First-principles data

## orthorhombic LiZr2N3 (Immm), (103) surface
r²SCAN results
surface formation energy: 1.26 J/m^2

## ScHfRu2 (Fm-3m), (331) surface
r²SCAN results
surface formation energy: 2.54 J/m^2

## orthorhombic Mg2TeS (Pna21), (010) surface
r2SCAN+rVV10 results
surface formation energy: 0.56 J/m^2

## Ni2Ge (P-62m), (0001) surface, no spin
PBEsol results
surface formation energy: 1.78 J/m^2

## hexagonal CaHgCdF6 (P-6), (10-12) surface
r2SCAN+rVV10 results
surface formation energy: 0.85 J/m^2

## orthorhombic K6SeS2 (Immm), (031) surface
r²SCAN results
surface formation energy: 0.20 J/m^2

## monoclinic Pb2SiO5 (C2/c), (100) surface
r²SCAN results
surface formation energy: 0.43 J/m^2

## hexagonal silicon dioxide (SiO2) (P6222), (11-20) surface
r²SCAN results
remark: may be polar
surface formation energy: 2.97 J/m^2
observed: SiO2 (quartz, P3121): surface energy = 0.76 J/m² (single crystal, (11-20) face, 298 K, double cantilever cleavage)